Computed values

At the r2SCAN+U level, Fe3 O13 P3 Zn1 [#11] shows a mean Bader basin volume (Zn) of 10.4 Å³, a mean Bader basin volume (Fe) of 8.2 Å³, a mean Bader basin volume (P) of 2.8 Å³ and a mean Bader basin volume (O) of 14.5 Å³.
According to DFT (r2SCAN), Ca1 Cd2 Pd1 [#62] has a mean Bader basin volume (Ca) of 14.9 Å³, a mean Bader basin volume (Pd) of 24.3 Å³ and a mean Bader basin volume (Cd) of 25.1 Å³.